When the reaction Ru(EtCp)(dmpd) → Ru(dmpd)* + EtCp* (Ru(EtCp)(dmpd) = (2,4-dimethylpentadienyl)(ethylcyclopentadienyl)ruthenium) at a full inhibitor layer of butanethiol (bound by BuSH → C4H9S* + ½ H2; 5.6 per nm²) on clean TiN(100) (1.78 nm² supercell, gas pressure 10 Pa) is calculated with transition-state theory on optB88-vdW//r2SCAN+rVV10 (remark: not checked against measurements; a structure isn't fully relaxed; a surface atom is drawn up, over an unknown barrier; from a constrained structure, not a true saddle; its electronic state is in doubt; the inhibitors move aside, over an unknown barrier; the reference layer relaxed to a lower form; with estimated vibrations), the Arrhenius activation energy at 250 °C, relative to the adsorbed state is 7.68 eV, the log10[k(250 °C)/s⁻¹] for the adsorbed precursor state reacting is -60.1 and the log10 of the reaction probability at 250 °C is -74.1.
We ran transition-state theory on r2SCAN+rVV10 on the reaction O-H* + HfCp(NMe2)3 → O-Hf(C5H5)(NMe2)2* + HNMe2 (HfCp(NMe2)3 = (cyclopentadienyl)tris(dimethylamido)hafnium) at a full inhibitor layer of (dimethylamino)trimethylsilane (bound by SiMe3(NMe2) + H* → SiC3H9* + C2H7N; 2.8 per nm²) on a-SiO2 with a surface OH coverage of 4.1 per nm² (1.45 nm² supercell, gas pressure 10 Pa) (remark: not checked against measurements; from a constrained structure, not a true saddle; one patch of a glass that a learned potential made; the slab has a lower form; with estimated vibrations) and found that its Arrhenius activation energy at 250 °C, relative to the adsorbed state is 2.24 eV, its log₁₀ of the Arrhenius prefactor for the surface reaction starting from the adsorbed state, in s⁻¹, at 250 °C is 10.2, its log10[k(250 °C)/s⁻¹] for the adsorbed precursor state reacting is -11.4 and its log10 of the reaction probability at 250 °C is -25.5.
We ran transition-state theory on r2SCAN+rVV10 on the reaction MoCl5 → MoCl5* (between the inhibitors) at a full inhibitor layer of butanal (bound by butanal → C4H7O* + ½ H2; 5.9 per nm²) on clean (110) surface of molybdenum (1.54 nm² supercell, gas pressure 10 Pa) (remark: not checked against measurements; each molecule is taken to wait as the bound ion; from a constrained structure, not a true saddle; the adsorbed precursor is ionized, so this holds only at about one per cell; the inhibitors move aside, over an unknown barrier; the top may be a constrained point on the way into the layer; with estimated vibrations) and found that its Arrhenius activation energy at 400 °C, relative to the adsorbed state is 1.11 eV, its log₁₀ of the Arrhenius prefactor for the surface reaction starting from the adsorbed state, in s⁻¹, at 400 °C is 12.2, its log10[k(400 °C)/s⁻¹] for the adsorbed precursor state reacting is 3.9 and its log10 of the forward turnover frequency in s⁻¹ at 400 °C, neglecting the reverse reaction is 2.6.
We ran transition-state theory on HSE06-D3(BJ)//r2SCAN+rVV10 on the reaction Hf(NEtMe)4 → Hf(NEtMe)3* + NEtMe* (Hf(NEtMe)4 = tetrakis(ethylmethylamido)hafnium) on clean, unfunctionalized surface of amorphous Al2O3 (1.11 nm² supercell, gas pressure 10 Pa) (remark: r2SCAN+rVV10 missed its lab check on sticking probabilities; an unconfirmed saddle; crowded by its periodic images; includes a rearrangement of the surface; one patch of a glass that a learned potential made; with estimated vibrations) and found that its Arrhenius activation energy at 250 °C, relative to the adsorbed state is 1.24 eV, its log10[k(250 °C)/s⁻¹] for the adsorbed precursor state reacting is 2.5 and its log10 of the forward turnover frequency in s⁻¹ at 250 °C, neglecting the reverse reaction is 2.5.
We ran transition-state theory on optB88-vdW//r2SCAN+rVV10 on the reaction butanal → C4H8O* (in which the surface's Si-N bond parts) on amorphous Si3N4 with surface densities of 4.3 NH2 and 4.3 NH per nm² (1.16 nm² supercell, gas pressure 10 Pa) (remark: r2SCAN+rVV10 missed its lab check on sticking probabilities; its edge-sharing tetrahedra may be unusually reactive; one patch of a glass that a learned potential made; the slab has a lower form) and found that its Arrhenius activation energy at 250 °C, relative to the adsorbed state is 0.90 eV, its log10[k(250 °C)/s⁻¹] for the adsorbed precursor state reacting is 2.5, its decadic logarithm of the reverse reaction rate constant, k in s⁻¹, at 250 °C is -2.4 and its log10 of the forward turnover frequency in s⁻¹ at 250 °C, neglecting the reverse reaction is -3.5.
When the reaction MoCp2H2 → C10H11Mo* + H* (by C-H scission; MoCp2H2 = bis(cyclopentadienyl)dihydridomolybdenum) at a full inhibitor layer of acetic acid (bound by AcOH → C2H3O2* + ½ H2; 7.4 per nm²), less one molecule per cell, on clean (110) surface of tungsten (1.48 nm² supercell, gas pressure 10 Pa) is calculated with transition-state theory on rev-vdW-DF2//r2SCAN+rVV10 (remark: not checked against measurements; a higher saddle may lie on the way; with estimated vibrations), the Arrhenius activation energy at 250 °C, relative to the adsorbed state is 3.27 eV, the log10[k(250 °C)/s⁻¹] for the adsorbed precursor state reacting is -19.3 and the log10 of the reaction probability at 250 °C is -33.8.
We ran transition-state theory on HSE06-D3(BJ)//r2SCAN+rVV10 on the reaction O-H* + Hf(MeCp)2Me(OMe) → O-Hf(MeCp)2(OMe)* + CH4 (Hf(MeCp)2Me(OMe) = methoxo(methyl)bis(methylcyclopentadienyl)hafnium) at a full inhibitor layer of acetylacetone (enol) (bound by Hacac + OH* → C5H7O2* + H2O; 3.3 per nm²), less one molecule per cell, on a-HfO2 with a surface OH coverage of 6.7 per nm² (1.19 nm² supercell, gas pressure 10 Pa) (remark: not checked against measurements; an unconfirmed saddle; one patch of a glass that a learned potential made; with estimated vibrations) and found that its Arrhenius activation energy at 250 °C, relative to the adsorbed state is 1.96 eV, its log10[k(250 °C)/s⁻¹] for the adsorbed precursor state reacting is -8.8, its decadic logarithm of the reverse reaction rate constant, k in s⁻¹, at 250 °C is -7.5 and its log10 of the reaction probability at 250 °C is -19.7.
When the reaction Hf(NEtMe)4 → C12H31HfN4* + H* (by C-H scission; Hf(NEtMe)4 = tetrakis(ethylmethylamido)hafnium) at a full inhibitor layer of trimethoxy(propyl)silane (bound by Si(nPr)(OMe)3 → SiC6H15O3* + ½ H2; 1.9 per nm²), less one molecule per cell, on clean (0001) surface of ruthenium (1.57 nm² supercell, gas pressure 10 Pa) is calculated with transition-state theory on r2SCAN+rVV10 (remark: not checked against measurements; with estimated vibrations), the Arrhenius activation energy at 250 °C, relative to the adsorbed state is 0.89 eV, the log₁₀ of the Arrhenius prefactor for the surface reaction starting from the adsorbed state, in s⁻¹, at 250 °C is 13.1, the log10[k(250 °C)/s⁻¹] for the adsorbed precursor state reacting is 4.5, the decadic logarithm of the reverse reaction rate constant, k in s⁻¹, at 250 °C is 5.0 and the log10 of the reaction probability at 250 °C is 0.0.
We ran transition-state theory on optB88-vdW//r2SCAN+rVV10 on the reaction [C2H5O]* + HfCp(NMe2)3 → NMe2* + [C2H5O]Hf(C5H5)(NMe2)2 (HfCp(NMe2)3 = (cyclopentadienyl)tris(dimethylamido)hafnium) at a full inhibitor layer of ethanol (bound by EtOH → C2H5O* + ½ H2; 4.7 per nm²), less one molecule per cell, on clean (111) surface of copper (1.48 nm² supercell, gas pressure 10 Pa) (remark: not checked against measurements; from a constrained structure, not a true saddle; with estimated vibrations) and found that its Arrhenius activation energy at 250 °C, relative to the adsorbed state is 0.56 eV, its log10[k(250 °C)/s⁻¹] for the adsorbed precursor state reacting is 7.3, its decadic logarithm of the reverse reaction rate constant, k in s⁻¹, at 250 °C is 3.8 and its log10 of the reaction probability at 250 °C is -2.9.